DFT results

At the HSE06 (relaxed in HSE06) level, F occupying the oxygen site in a-InGaZnO4 (O site, d(Ga–O) = 1.89, 1.89 Å and d(In–O) = 2.20 Å in the defect-free cell) (remark: a learned potential made the glass; not checked against measurements; one site in one model) shows an Ec − ε(+/-) of -0.65 eV.